First-principles data

Formula  Symmetry  System  Theory  Remark  Result
bcc vanadium metal  -  (111) face, 7.7 Å thick  DFT (LDA)  -  density of states within about 0.2 eV of the Fermi level 1.504 states/eV per atom
SnGe3Se3Te  R3m  (11-20) face, 10.1 Å thick  HISS+SOC  -  ionization energy 5.17 eV
ZrNbRuC  P-6m2  -  hybrid DFT (HSE06)  -  density of states within about 0.4 eV of the Fermi level 0.498 states/eV per atom
TiSiGe  Fdd2  -  SCAN  -  density of states within about 0.4 eV of the Fermi level 0.355 states/eV per atom
In2TeSe  Cm  nanosheet, N = 2 layers  r2SCAN+D3(BJ)  -  electron effective mass 0.37 electron masses
Sc3Ru3Ge2Si  P-62m  (10-10) face, 12.0 Å thick  vdW-DF2  -  work function 4.28 eV
NbRh  P21/m  (010) face, 9.1 Å thick  DFT-PBEsol  -  surface energy 2.54 J/m²
MgVO3  Cmcm  (110) face, 4.7 Å thick  PET-OMat-S (machine-learned potential)  -  surface energy 1.21 J/m²
Gd2OS2  P21/c  -  DFT-PBEsol  -  shortest distance between two atoms 2.259 Å
double perovskite barium indium tantalate  -  Ba-site Lu, 1 out of 8  hybrid DFT (HSE06)  -  theoretical widest gap near the Fermi level 4.690 eV; theoretical gap between filled and empty levels 0.000 eV
ScTi4In5  P4/mmm  -  DFT (r2SCAN)  doubtful  density of states within about 0.2 eV of the Fermi level 0.688 states/eV per atom; spin polarisation near the Fermi level -11.00 %; largest spin moment on one atom 0.523 μB
Bi3SbO2S4  Cm  -  DFT (r2SCAN)  -  hole mass (harmonic mean over directions) 0.626 m_e; median energy of the optical transitions 4.030 eV; energy of mixing from Bi2OS2 and Sb2OS2 in the Cmc21 structure -9.62 meV/atom